Relaxed structures from a DFT study of interstitial H at the coincidence interface of NiAl(110) with N-terminated wurtzite AlN(000-1)

They can include metastable forms and reference structures, such as a clean host or a free molecule. Learned potentials proposed many of the starting structures, and made any amorphous part.

A slab (Al98HN44Ni54, net moment 5.8 μB), relaxed in r2SCAN with the first 38 atoms held:
197
Lattice="0 8.0993 0 -11.4542 0 0 0 0 35.66" pbc="T T F"
N -9.78 0.406 13.835
N -4.585 1.871 13.835
N -7.696 2.583 13.781
N -10.831 3.317 13.76
N -2.509 4.079 13.802
N -5.62 4.825 13.829
N -8.712 5.543 13.826
N -0.382 6.274 13.809
N -3.549 7.023 13.772
N -6.683 7.758 13.758
N -1.451 1.138 13.863
Al -2.155 5.847 14.304
Al -3.206 0.655 14.429
Al -6.334 1.389 14.372
Al -9.443 2.183 14.405
Al -10.458 5.036 14.375
Al -5.301 6.611 14.374
Al -1.115 2.923 14.454
Al -4.247 3.633 14.496
Al -7.349 4.309 14.469
Al -8.4 7.311 14.474
Al -0.059 8.02 14.504
Ni -9.267 3.592 16.743
Ni -6.362 7.704 16.664
Ni -3.523 7.71 16.779
Al -7.821 1.606 16.923
Al -4.938 1.633 16.898
Al -2.098 1.623 16.938
Ni -6.432 3.643 16.889
Ni -0.684 3.629 16.87
Ni -3.584 3.658 16.941
Ni -9.199 7.661 16.92
Al -10.706 1.596 16.952
Al -10.674 5.668 17.004
Al -7.819 5.661 16.959
Al -4.978 5.652 16.973
Al -2.094 5.662 17.019
Ni -0.631 7.693 16.954
H -10.502 5.14 5.388
N -10.488 5.134 6.41
N -6.329 1.448 6.545
N -1.114 2.924 6.521
N -7.375 4.394 6.536
N -0.075 8.07 6.502
N -3.193 0.718 6.63
N -9.45 2.202 6.634
N -4.247 3.669 6.621
N -2.156 5.861 6.64
N -5.281 6.614 6.558
N -8.416 7.338 6.63
Al -1.384 1.174 6.901
Al -7.645 2.647 6.927
Al -5.67 4.883 6.921
Al -6.616 7.803 6.929
Al -9.847 0.413 6.956
Al -4.631 1.881 6.962
Al -10.887 3.374 6.959
Al -2.447 4.049 6.959
Al -8.716 5.527 6.96
Al -0.387 6.368 6.964
Al -3.581 7.032 6.983
N -9.778 0.406 8.896
N -1.459 1.129 8.89
N -4.558 1.872 8.901
N -7.713 2.607 8.9
N -10.807 3.362 8.894
N -2.509 4.095 8.904
N -5.609 4.801 8.892
N -8.767 5.564 8.885
N -0.398 6.266 8.898
N -3.514 7.033 8.923
N -6.676 7.751 8.905
Al -3.182 0.698 9.441
Al -6.328 1.422 9.381
Al -9.443 2.162 9.427
Al -1.119 2.891 9.377
Al -4.247 3.636 9.437
Al -7.367 4.371 9.383
Al -2.147 5.84 9.441
Al -5.285 6.568 9.384
Al -8.415 7.317 9.429
Al -0.082 8.052 9.395
Al -10.482 5.105 9.463
N -6.32 1.446 11.327
N -9.453 2.173 11.345
N -1.127 2.914 11.325
N -7.367 4.392 11.332
N -5.289 6.594 11.327
N -8.425 7.332 11.347
N -0.081 8.076 11.345
N -3.2 0.719 11.366
N -4.25 3.653 11.356
N -10.48 5.124 11.37
N -2.152 5.861 11.367
Al -6.671 7.783 11.836
Al -9.792 0.42 11.902
Al -1.451 1.164 11.907
Al -4.585 1.898 11.893
Al -7.702 2.628 11.851
Al -10.837 3.353 11.858
Al -2.503 4.09 11.88
Al -5.626 4.839 11.888
Al -8.726 5.574 11.899
Al -0.399 6.319 11.885
Al -3.548 7.052 11.851
Ni -9.24 1.586 18.946
Ni -6.389 1.629 18.948
Al -10.67 3.628 18.893
Al -7.84 3.628 18.89
Al -4.98 3.64 18.932
Al -2.098 3.641 18.926
Al -10.669 7.684 18.941
Al -7.79 7.687 18.893
Al -4.976 7.698 18.853
Al -2.121 7.695 18.911
Ni -3.549 1.633 18.978
Ni -0.672 1.609 18.973
Ni -6.403 5.649 19.004
Ni -9.223 5.662 18.997
Ni -3.56 5.671 18.975
Ni -0.651 5.666 18.977
Ni -9.248 3.633 20.929
Ni -0.658 3.637 20.934
Ni -6.388 7.688 20.926
Ni -3.546 7.69 20.931
Al -10.68 1.612 20.96
Al -7.822 1.609 20.961
Al -4.969 1.613 20.965
Al -2.101 1.614 20.971
Ni -6.405 3.638 20.971
Ni -3.535 3.642 20.97
Al -10.68 5.66 20.985
Al -7.826 5.663 21
Al -4.965 5.666 20.987
Al -2.097 5.665 20.98
Ni -9.239 7.687 20.975
Ni -0.668 7.69 20.959
Ni -9.254 1.596 22.975
Ni -6.393 1.619 22.971
Ni -3.541 1.618 22.976
Ni -0.655 1.602 22.976
Al -10.679 3.636 22.981
Al -7.843 3.633 22.989
Al -4.972 3.637 22.993
Al -2.075 3.64 22.985
Ni -6.396 5.645 23.006
Ni -9.265 5.672 23.029
Ni -3.532 5.652 22.997
Ni -0.65 5.671 23.011
Al -10.682 7.685 22.992
Al -7.809 7.686 23
Al -4.972 7.686 22.987
Al -2.109 7.684 22.986
Al -10.679 1.642 25.008
Al -7.815 1.607 24.989
Al -4.985 1.622 25.012
Al -2.111 1.611 24.951
Ni -9.237 3.635 25.023
Ni -6.437 3.647 25.034
Ni -3.533 3.646 24.987
Ni -0.629 3.636 25.029
Al -7.821 5.673 25.018
Al -4.976 5.672 25.018
Al -2.094 5.677 24.999
Ni -9.261 7.686 25.034
Ni -3.569 7.693 25.028
Ni -0.629 7.687 25.016
Al -10.677 5.626 25.076
Ni -6.394 7.695 25.058
Ni -9.27 1.586 26.932
Ni -0.711 1.636 26.917
Ni -3.509 1.614 26.969
Ni -6.427 1.668 27.029
Al -4.937 3.662 26.974
Al -2.095 3.667 26.963
Ni -9.183 5.714 27.022
Ni -6.439 5.67 27.038
Ni -3.54 5.714 27.007
Ni -0.679 5.694 27.029
Al -2.088 7.706 26.977
Ni -10.608 3.663 27.11
Al -10.638 7.696 27.112
Al -7.828 7.742 27.11
Al -5.035 7.718 27.13
Al -7.941 3.566 27.151
Al -10.779 1.824 28.825
Ni -6.197 3.733 28.888
Ni -3.487 3.685 28.912
Ni -0.831 3.694 28.883
Ni -3.461 7.733 28.909
Ni -0.74 7.74 28.895
Al -4.913 1.663 29.024
Al -10.663 5.523 28.967
Al -7.891 5.432 29.06
Al -4.91 5.719 29.1
Al -2.112 1.65 29.152
Al -2.1 5.723 29.172

A slab (Al98HN44Ni54, net moment 6.8 μB), relaxed in r2SCAN with the first 38 atoms held:
197
Lattice="0 8.0993 0 -11.4542 0 0 0 0 35.66" pbc="T T F"
N -9.78 0.406 13.835
N -4.585 1.871 13.835
N -7.696 2.583 13.781
N -10.831 3.317 13.76
N -2.509 4.079 13.802
N -5.62 4.825 13.829
N -8.712 5.543 13.826
N -0.382 6.274 13.809
N -3.549 7.023 13.772
N -6.683 7.758 13.758
N -1.451 1.138 13.863
Al -2.155 5.847 14.304
Al -3.206 0.655 14.429
Al -6.334 1.389 14.372
Al -9.443 2.183 14.405
Al -10.458 5.036 14.375
Al -5.301 6.611 14.374
Al -1.115 2.923 14.454
Al -4.247 3.633 14.496
Al -7.349 4.309 14.469
Al -8.4 7.311 14.474
Al -0.059 8.02 14.504
Ni -9.267 3.592 16.743
Ni -6.362 7.704 16.664
Ni -3.523 7.71 16.779
Al -7.821 1.606 16.923
Al -4.938 1.633 16.898
Al -2.098 1.623 16.938
Ni -6.432 3.643 16.889
Ni -0.684 3.629 16.87
Ni -3.584 3.658 16.941
Ni -9.199 7.661 16.92
Al -10.706 1.596 16.952
Al -10.674 5.668 17.004
Al -7.819 5.661 16.959
Al -4.978 5.652 16.973
Al -2.094 5.662 17.019
Ni -0.631 7.693 16.954
N -6.326 1.444 6.546
N -4.243 3.665 6.541
N -10.491 5.133 6.515
N -0.078 8.073 6.5
N -3.202 0.723 6.624
N -9.449 2.194 6.629
N -1.124 2.918 6.631
N -7.367 4.394 6.619
N -2.156 5.873 6.64
N -5.283 6.605 6.552
N -8.406 7.347 6.626
Al -9.85 0.407 6.948
Al -1.402 1.105 6.947
Al -4.621 1.936 6.921
Al -5.57 4.859 6.919
Al -0.35 6.331 6.904
Al -6.606 7.796 6.928
Al -7.655 2.588 6.962
Al -10.818 3.434 6.965
Al -2.547 4.087 6.974
Al -8.801 5.559 6.953
Al -3.589 7.039 6.977
N -9.772 0.4 8.892
N -1.465 1.147 8.892
N -4.56 1.859 8.895
N -7.714 2.622 8.901
N -10.828 3.327 8.91
N -2.482 4.087 8.912
N -5.63 4.804 8.892
N -8.729 5.556 8.896
N -0.418 6.29 8.902
N -3.518 7.028 8.92
N -6.675 7.759 8.903
Al -3.197 0.696 9.441
Al -6.317 1.422 9.38
Al -9.447 2.153 9.433
Al -1.122 2.893 9.439
Al -4.247 3.627 9.395
Al -7.361 4.376 9.435
Al -10.489 5.109 9.389
Al -2.142 5.844 9.442
Al -5.292 6.57 9.38
Al -8.406 7.314 9.431
Al -0.08 8.052 9.394
N -6.322 1.446 11.326
N -9.449 2.172 11.346
N -4.25 3.654 11.337
N -10.48 5.123 11.338
N -5.29 6.594 11.326
N -8.425 7.333 11.349
N -0.082 8.081 11.344
N -3.198 0.718 11.366
N -1.13 2.911 11.353
N -7.366 4.388 11.355
N -2.156 5.861 11.37
Al -6.671 7.782 11.837
Al -9.792 0.419 11.903
Al -1.453 1.159 11.92
Al -4.584 1.901 11.886
Al -7.701 2.623 11.862
Al -10.831 3.359 11.855
Al -2.51 4.093 11.883
Al -5.62 4.838 11.889
Al -8.735 5.574 11.894
Al -0.396 6.315 11.871
Al -3.549 7.052 11.851
Ni -9.24 1.586 18.945
Ni -6.389 1.63 18.948
Al -10.67 3.629 18.892
Al -7.84 3.629 18.891
Al -4.98 3.642 18.932
Al -2.098 3.642 18.926
Al -10.669 7.684 18.941
Al -7.791 7.687 18.892
Al -4.976 7.699 18.852
Al -2.12 7.695 18.911
Ni -3.548 1.633 18.978
Ni -0.671 1.609 18.973
Ni -9.223 5.662 18.997
Ni -6.403 5.65 19.006
Ni -3.56 5.672 18.977
Ni -0.651 5.666 18.977
Ni -9.249 3.634 20.929
Ni -0.656 3.638 20.933
Ni -6.388 7.691 20.923
Ni -3.545 7.694 20.93
Al -10.68 1.613 20.962
Al -7.824 1.61 20.959
Al -4.969 1.615 20.963
Al -2.098 1.615 20.969
Ni -6.405 3.64 20.974
Ni -3.534 3.644 20.973
Al -10.681 5.66 20.987
Al -7.827 5.663 21.002
Al -4.965 5.667 20.989
Al -2.096 5.666 20.981
Ni -9.242 7.687 20.978
Ni -0.667 7.69 20.965
Ni -9.254 1.596 22.976
Ni -6.393 1.614 22.962
Ni -3.539 1.613 22.966
Ni -0.657 1.602 22.98
Al -10.678 3.636 22.979
Al -7.84 3.632 22.99
Al -4.972 3.634 22.997
Al -2.077 3.639 22.987
Ni -6.395 5.641 23.008
Ni -3.53 5.65 22.999
Ni -9.265 5.67 23.032
Ni -0.651 5.669 23.015
Al -10.684 7.684 22.997
Al -7.812 7.684 22.995
Al -4.97 7.683 22.984
Al -2.106 7.682 22.986
Al -10.677 1.641 25.005
Al -7.809 1.606 24.991
Al -4.983 1.618 25.004
Al -2.118 1.609 24.959
Ni -9.234 3.632 25.018
Ni -6.432 3.644 25.041
Ni -3.536 3.638 24.991
Ni -0.633 3.632 25.021
Al -7.817 5.67 25.024
Al -4.974 5.672 25.023
Al -2.098 5.676 25.01
Ni -9.26 7.685 25.037
Ni -6.401 7.69 25.036
Ni -3.558 7.689 25.014
Ni -0.636 7.687 25.025
Al -10.677 5.624 25.078
Ni -9.268 1.589 26.928
Ni -0.703 1.637 26.911
Ni -3.53 1.619 26.99
Ni -6.413 1.676 27.038
Al -4.937 3.671 26.975
Al -2.089 3.674 26.96
Ni -9.184 5.722 27.022
Ni -3.548 5.733 27.04
Ni -0.672 5.702 27.031
Al -2.103 7.715 27.003
Al -7.945 3.571 27.148
Ni -10.61 3.67 27.096
Ni -6.438 5.685 27.065
Al -10.638 7.702 27.116
Al -5.024 7.723 27.069
Al -7.82 7.75 27.113
Al -10.77 1.847 28.818
Ni -6.211 3.722 28.891
Ni -3.478 3.677 28.91
Ni -0.829 3.708 28.881
Ni -0.74 7.748 28.899
Al -4.922 1.684 29.042
Al -10.66 5.52 28.971
Ni -3.551 7.736 28.973
Al -2.091 1.655 29.121
Al -7.906 5.425 29.069
Al -4.909 5.673 29.095
Al -2.097 5.737 29.166
H -4.682 0.087 29.965

A slab (Al98HN44Ni54, net moment 6.8 μB), relaxed in r2SCAN with the first 38 atoms held:
197
Lattice="0 8.0993 0 -11.4542 0 0 0 0 35.66" pbc="T T F"
N -9.78 0.406 13.835
N -4.585 1.871 13.835
N -7.696 2.583 13.781
N -10.831 3.317 13.76
N -2.509 4.079 13.802
N -5.62 4.825 13.829
N -8.712 5.543 13.826
N -0.382 6.274 13.809
N -3.549 7.023 13.772
N -6.683 7.758 13.758
N -1.451 1.138 13.863
Al -2.155 5.847 14.304
Al -3.206 0.655 14.429
Al -6.334 1.389 14.372
Al -9.443 2.183 14.405
Al -10.458 5.036 14.375
Al -5.301 6.611 14.374
Al -1.115 2.923 14.454
Al -4.247 3.633 14.496
Al -7.349 4.309 14.469
Al -8.4 7.311 14.474
Al -0.059 8.02 14.504
Ni -9.267 3.592 16.743
Ni -6.362 7.704 16.664
Ni -3.523 7.71 16.779
Al -7.821 1.606 16.923
Al -4.938 1.633 16.898
Al -2.098 1.623 16.938
Ni -6.432 3.643 16.889
Ni -0.684 3.629 16.87
Ni -3.584 3.658 16.941
Ni -9.199 7.661 16.92
Al -10.706 1.596 16.952
Al -10.674 5.668 17.004
Al -7.819 5.661 16.959
Al -4.978 5.652 16.973
Al -2.094 5.662 17.019
Ni -0.631 7.693 16.954
N -6.326 1.444 6.546
N -4.243 3.665 6.541
N -10.491 5.133 6.515
N -0.078 8.073 6.5
N -3.202 0.723 6.624
N -9.449 2.194 6.629
N -1.124 2.918 6.631
N -7.367 4.394 6.619
N -2.156 5.873 6.64
N -5.283 6.605 6.552
N -8.406 7.347 6.626
Al -9.85 0.407 6.948
Al -1.402 1.105 6.947
Al -4.621 1.936 6.921
Al -5.57 4.859 6.919
Al -0.35 6.331 6.904
Al -6.606 7.797 6.928
Al -7.655 2.588 6.962
Al -10.818 3.434 6.965
Al -2.547 4.087 6.974
Al -8.801 5.559 6.952
Al -3.589 7.039 6.977
N -9.772 0.4 8.892
N -1.465 1.147 8.892
N -4.56 1.859 8.895
N -7.714 2.622 8.901
N -10.828 3.327 8.91
N -2.482 4.087 8.912
N -5.63 4.804 8.892
N -8.729 5.556 8.896
N -0.418 6.29 8.902
N -3.518 7.028 8.92
N -6.675 7.759 8.904
Al -3.197 0.696 9.441
Al -6.317 1.422 9.38
Al -9.447 2.153 9.433
Al -1.122 2.893 9.439
Al -4.247 3.627 9.395
Al -7.361 4.376 9.434
Al -10.489 5.109 9.389
Al -2.142 5.844 9.442
Al -5.292 6.57 9.38
Al -8.406 7.314 9.431
Al -0.08 8.052 9.394
N -6.322 1.446 11.326
N -9.449 2.172 11.346
N -4.25 3.654 11.337
N -10.48 5.123 11.338
N -5.29 6.594 11.326
N -8.425 7.333 11.349
N -0.082 8.081 11.344
N -3.198 0.718 11.366
N -1.13 2.911 11.353
N -7.366 4.388 11.355
N -2.156 5.861 11.37
Al -6.671 7.782 11.837
Al -9.792 0.419 11.903
Al -1.453 1.159 11.92
Al -4.584 1.901 11.886
Al -7.701 2.623 11.862
Al -10.831 3.359 11.855
Al -2.51 4.093 11.883
Al -5.62 4.838 11.889
Al -8.735 5.573 11.894
Al -0.396 6.315 11.871
Al -3.549 7.051 11.851
Ni -9.237 1.586 18.948
Al -10.669 3.628 18.893
Al -7.84 3.628 18.891
Al -4.981 3.641 18.932
Al -2.099 3.642 18.925
Al -10.668 7.685 18.941
Al -7.789 7.687 18.893
Al -4.977 7.699 18.853
Al -2.122 7.695 18.911
Ni -6.388 1.63 18.951
Ni -3.551 1.633 18.977
Ni -0.673 1.609 18.972
Ni -6.403 5.649 19.003
Ni -9.222 5.662 18.995
Ni -3.561 5.672 18.974
Ni -0.651 5.667 18.977
Ni -9.245 3.634 20.93
Ni -0.66 3.638 20.93
Ni -6.386 7.69 20.929
Ni -3.549 7.691 20.931
Al -10.679 1.613 20.959
Al -7.818 1.611 20.964
Al -4.97 1.614 20.97
Al -2.104 1.614 20.97
Ni -6.403 3.641 20.976
Ni -3.537 3.643 20.969
Al -10.68 5.661 20.983
Al -7.824 5.664 20.998
Al -4.964 5.667 20.986
Al -2.099 5.667 20.979
Ni -9.236 7.689 20.977
Ni -0.67 7.691 20.96
Ni -9.248 1.598 22.976
Ni -6.39 1.622 22.985
Ni -3.543 1.619 22.979
Ni -0.661 1.6 22.969
Al -10.683 3.637 22.969
Al -7.838 3.635 22.992
Al -4.972 3.637 23
Al -2.074 3.642 22.982
Ni -6.391 5.643 22.999
Ni -9.261 5.673 23.024
Ni -3.535 5.652 22.998
Ni -0.653 5.674 23.007
Al -10.683 7.685 22.986
Al -7.804 7.686 23.003
Al -4.972 7.688 22.992
Al -2.114 7.685 22.986
Al -10.687 1.638 24.989
Al -7.807 1.606 25.005
Al -4.988 1.626 25.032
Al -2.112 1.613 24.952
Ni -9.253 3.63 24.999
Ni -3.522 3.65 24.982
Ni -0.621 3.638 25.025
Al -7.821 5.675 25.016
Al -4.976 5.674 25.025
Al -2.09 5.681 24.998
Ni -9.263 7.687 25.023
Ni -3.574 7.698 25.038
Ni -0.633 7.689 25.01
Ni -6.439 3.646 25.052
Al -10.676 5.63 25.067
Ni -6.389 7.691 25.063
Ni -9.292 1.59 26.906
Ni -0.704 1.639 26.912
Ni -3.507 1.624 26.98
Al -4.904 3.681 26.965
Al -2.078 3.674 26.959
Ni -9.198 5.727 27.018
Ni -3.519 5.728 27.008
Ni -0.665 5.701 27.027
Al -2.082 7.715 26.98
Ni -6.458 1.694 27.11
Al -7.98 3.596 27.115
Ni -10.602 3.67 27.109
Ni -6.447 5.653 27.055
Al -10.64 7.704 27.106
Al -7.841 7.736 27.096
Al -5.037 7.723 27.144
Al -10.764 1.831 28.819
H -6.654 2.122 28.771
Ni -6.204 3.701 28.867
Ni -3.466 3.695 28.909
Ni -0.819 3.706 28.882
Ni -3.455 7.737 28.918
Ni -0.731 7.746 28.895
Al -10.657 5.539 28.977
Al -4.816 1.675 29.076
Al -7.903 5.428 29.065
Al -4.897 5.71 29.093
Al -2.078 1.656 29.158
Al -2.086 5.733 29.174

A slab (Al98HN44Ni54, net moment 6.8 μB), relaxed in r2SCAN with the first 38 atoms held:
197
Lattice="0 8.0993 0 -11.4542 0 0 0 0 35.66" pbc="T T F"
N -9.78 0.406 13.835
N -4.585 1.871 13.835
N -7.696 2.583 13.781
N -10.831 3.317 13.76
N -2.509 4.079 13.802
N -5.62 4.825 13.829
N -8.712 5.543 13.826
N -0.382 6.274 13.809
N -3.549 7.023 13.772
N -6.683 7.758 13.758
N -1.451 1.138 13.863
Al -2.155 5.847 14.304
Al -3.206 0.655 14.429
Al -6.334 1.389 14.372
Al -9.443 2.183 14.405
Al -10.458 5.036 14.375
Al -5.301 6.611 14.374
Al -1.115 2.923 14.454
Al -4.247 3.633 14.496
Al -7.349 4.309 14.469
Al -8.4 7.311 14.474
Al -0.059 8.02 14.504
Ni -9.267 3.592 16.743
Ni -6.362 7.704 16.664
Ni -3.523 7.71 16.779
Al -7.821 1.606 16.923
Al -4.938 1.633 16.898
Al -2.098 1.623 16.938
Ni -6.432 3.643 16.889
Ni -0.684 3.629 16.87
Ni -3.584 3.658 16.941
Ni -9.199 7.661 16.92
Al -10.706 1.596 16.952
Al -10.674 5.668 17.004
Al -7.819 5.661 16.959
Al -4.978 5.652 16.973
Al -2.094 5.662 17.019
Ni -0.631 7.693 16.954
N -6.326 1.444 6.547
N -4.243 3.665 6.541
N -10.492 5.133 6.515
N -0.078 8.073 6.5
N -3.202 0.722 6.625
N -9.449 2.194 6.63
N -1.124 2.918 6.631
N -7.367 4.394 6.618
N -2.156 5.873 6.64
N -5.283 6.605 6.551
N -8.406 7.347 6.627
Al -9.85 0.407 6.948
Al -1.402 1.105 6.947
Al -4.621 1.936 6.922
Al -5.57 4.859 6.918
Al -0.35 6.331 6.904
Al -6.605 7.796 6.928
Al -7.655 2.588 6.962
Al -10.818 3.434 6.965
Al -2.547 4.087 6.974
Al -8.801 5.558 6.952
Al -3.589 7.039 6.976
N -9.772 0.4 8.892
N -1.465 1.147 8.892
N -4.56 1.859 8.895
N -7.714 2.622 8.902
N -10.828 3.327 8.91
N -2.481 4.088 8.912
N -5.63 4.804 8.892
N -8.729 5.556 8.896
N -0.418 6.29 8.902
N -3.518 7.028 8.92
N -6.675 7.758 8.903
Al -3.197 0.696 9.441
Al -6.317 1.422 9.38
Al -9.447 2.153 9.433
Al -1.122 2.893 9.439
Al -4.247 3.627 9.395
Al -7.361 4.376 9.434
Al -10.489 5.109 9.389
Al -2.142 5.844 9.442
Al -5.292 6.57 9.38
Al -8.406 7.314 9.431
Al -0.08 8.052 9.394
N -6.322 1.446 11.326
N -9.449 2.172 11.346
N -4.25 3.654 11.337
N -10.48 5.123 11.338
N -5.29 6.594 11.326
N -8.425 7.333 11.349
N -0.082 8.081 11.344
N -3.198 0.718 11.366
N -1.13 2.911 11.353
N -7.366 4.388 11.355
N -2.156 5.861 11.37
Al -6.671 7.783 11.837
Al -9.792 0.419 11.903
Al -1.452 1.159 11.92
Al -4.584 1.901 11.886
Al -7.701 2.623 11.862
Al -10.831 3.359 11.855
Al -2.51 4.093 11.882
Al -5.62 4.838 11.889
Al -8.735 5.574 11.894
Al -0.396 6.315 11.872
Al -3.549 7.051 11.851
Ni -9.239 1.586 18.946
Ni -6.389 1.629 18.948
Al -10.67 3.628 18.893
Al -7.841 3.628 18.89
Al -4.98 3.64 18.932
Al -2.097 3.641 18.925
Al -10.668 7.684 18.941
Al -7.79 7.687 18.892
Al -4.976 7.698 18.854
Al -2.122 7.695 18.911
Ni -3.549 1.632 18.978
Ni -0.672 1.608 18.973
Ni -6.404 5.649 19.003
Ni -9.223 5.662 18.996
Ni -3.56 5.671 18.976
Ni -0.651 5.666 18.978
Ni -9.247 3.633 20.927
Ni -0.657 3.637 20.935
Ni -6.39 7.687 20.927
Ni -3.548 7.691 20.932
Al -10.679 1.612 20.96
Al -7.822 1.609 20.961
Al -4.971 1.613 20.965
Al -2.101 1.614 20.971
Ni -6.407 3.638 20.97
Ni -3.535 3.642 20.971
Al -10.679 5.659 20.986
Al -7.827 5.662 21.001
Al -4.966 5.666 20.987
Al -2.097 5.666 20.981
Ni -9.238 7.687 20.978
Ni -0.667 7.69 20.961
Ni -9.255 1.595 22.979
Ni -6.394 1.619 22.971
Ni -3.542 1.615 22.971
Ni -0.653 1.598 22.974
Al -10.679 3.635 22.979
Al -7.842 3.632 22.987
Al -4.972 3.636 22.991
Al -2.075 3.639 22.985
Ni -6.397 5.643 23.008
Ni -9.265 5.669 23.033
Ni -3.533 5.652 22.996
Ni -0.649 5.67 23.012
Al -10.68 7.683 22.992
Al -7.809 7.685 23.001
Al -4.975 7.685 22.985
Al -2.109 7.683 22.987
Al -10.684 1.642 25.017
Al -7.813 1.607 24.988
Al -4.982 1.622 25.013
Al -2.111 1.609 24.95
Ni -9.239 3.63 25.015
Ni -6.433 3.648 25.032
Ni -3.53 3.643 24.981
Ni -0.634 3.633 25.022
Al -7.82 5.672 25.021
Al -4.975 5.671 25.022
Al -2.094 5.677 25
Ni -9.262 7.686 25.037
Ni -3.578 7.691 25.02
Ni -0.621 7.685 25.01
Al -10.679 5.623 25.086
Ni -6.395 7.695 25.059
Ni -9.264 1.59 26.93
Ni -0.725 1.631 26.937
Al -2.095 7.707 26.945
Ni -3.507 1.612 26.982
Ni -6.424 1.671 27.028
Al -4.939 3.666 26.97
Al -2.094 3.676 26.954
Ni -9.181 5.723 27.025
Ni -6.437 5.677 27.042
Ni -3.541 5.726 27.026
Al -7.94 3.572 27.146
Ni -10.608 3.671 27.095
Ni -0.683 5.711 27.051
Al -10.638 7.703 27.128
Al -7.826 7.747 27.118
Al -5.033 7.723 27.14
Al -10.753 1.837 28.816
Ni -6.2 3.737 28.887
Ni -3.506 3.685 28.913
Ni -0.81 3.692 28.876
Ni -3.426 7.733 28.943
Ni -0.79 7.737 28.914
Al -4.928 1.665 29.026
Al -10.651 5.518 28.973
Al -2.114 1.709 29.105
Al -7.891 5.436 29.062
Al -4.92 5.726 29.107
Al -2.105 5.669 29.135
H -2.089 7.987 29.929
